Q: What does r2SCAN give for UPa$_3$Cs$_4$O$_{12}$ (#229)?
A: The minimum uranium–oxygen bond distance d$_{min}$ is 2.20 Å, the minimum protactinium–oxygen bond distance d$_{min}$ is 2.21 Å and the minimum cesium–oxygen bond distance d$_{min}$ is 3.12 Å.